DFT results

When CaAgAsO4 [Cmcm] is calculated with DFT (PBEsol), the calculated smallest direct gap is 2.187 eV.